With HSE, we obtain for a vacancy of Ga next to a vacancy of N in wurtzite GaN (P63mc) (charge +2, spin 1, about Cs symmetry, nucleus: N with 3 Ga at 1.87 to 1.89 Å, 3.39 Å from the atom with the most spin) an isotropic ¹⁴N hyperfine coupling a of 10.9 MHz, an axial ¹⁴N hyperfine coupling b (A∥ = a + 2b) of 3.46 MHz, a quadrupole coupling eQVzz/h of ¹⁴N of -0.77 MHz, a field-gradient asymmetry η of 0.23, a net spin on the atom (in its Voronoi cell) of 0.142 electrons and a net s spin on the atom (in its PAW sphere) of 0.009 electrons.
Calculations on gaseous AsCl2(SMe) (name: dichloro(methanethiolato)arsine) with ωB97M-V//ωB97X-D3(BJ) (remark: not checked against measurements) yield a vertical ionization energy of 9.56 eV, an adiabatic ionization energy of 9.15 eV, a vertical electron affinity of 0.10 eV, an adiabatic electron affinity of 1.61 eV and an anion vertical detachment energy of 3.20 eV.
Calculations on an H atom (of a hydroxyl; nearest O at 0.975 and 1.89 Å; its O has In at 2.18 Å (which has 5 O), In at 2.26 Å (4 O)) at interstitial H (charge -1; as a hydroxyl; nearest metals Ga at 2.4 Å, In at 2.5 Å, Zn at 2.6 Å, In at 2.6 Å and Ga at 3.5 Å) in amorphous InGaZnO4 (cooled at 3 K/ps) with r²SCAN (remark: such values missed their lab check, which had only other elements; a learned potential made the glass; metals trap two of the electrons, and in HSE06 such forms are almost never as stable as charge +1; includes a lasting rearrangement of the glass) yield a quadrupole coupling C_Q of ²H of 0.261 MHz and a field-gradient asymmetry η of 0.09.
Calculations on electron-impact ion-pair formation from gas-phase YCl₂I giving YCl₂⁺ and I⁻ with r2SCAN-D4//ωB97X-D3(BJ) (remark: not checked against measurements) yield a thermochemical threshold energy at 0 K of 7.39 eV.
With r2SCAN+rVV10//rev-vdW-DF2, we obtain for Ru(acac)2(CO)2 adsorbed on Al-terminated RuAl(100) (acac: acetylacetonate) (remark: the same calculation in rev-vdW-DF2 missed its lab check) an adsorption energy (negative if bound) of -3.89 eV and a formation energy (against Ru(s), CH4(g), H2O(g) and H2(g)) of 12.30 eV.
Calculations on the etch step (*O)3Si(CH3) + HF(g) → (*O)3SiF + CH4(g) (HF replacing CH3) on amorphous SiO2 with 4.1 Si-CH3 per nm² (at the Si that starts bonded to O at 1.61, O at 1.64, O at 1.66 and C at 1.84 Å, whose 1.84 Å bond breaks, 1.45 nm² cell) with HSE06-D3(BJ)//r2SCAN+rVV10 with a ωB97M-V cluster correction (remark: r2SCAN+rVV10 missed its lab check on barriers; may include the release of crowding strain; one patch of a glass that a learned potential made; one site of one small amorphous model) yield an activation barrier (from the adsorbed state) of 2.14 eV, a transition-state energy (relative to the separated reactants) of 1.75 eV and a reverse barrier (from the adsorbed products) of 3.48 eV.
With transition-state theory on rev-vdW-DF2//r2SCAN+rVV10, we obtain for bis(acetylacetonato)dicarbonylruthenium adsorbed on a full inhibitor layer of aniline (bound by aniline → C6H6N* + ½ H2; 1.9 per nm²), less one molecule per cell, on bare Ru(0001) (1.57 nm² cell, gas at 10 Pa) (remark: not checked against measurements; with estimated vibrations) a log10 of the equilibrium fractional coverage by the intact molecule, ignoring reactions (250 °C) of 0.0.
Calculations on a free-standing 0.46 nm diameter [010] nanowire of PtSi (Pnma) (4 atoms per repeat, as Pt2Si2) with r²SCAN yield a share of the bulk's bonds lost in the ideal cut (bonds of up to 2.9 Å) of 50 % and a share of undercoordinated atoms in the ideal cut of 100 %.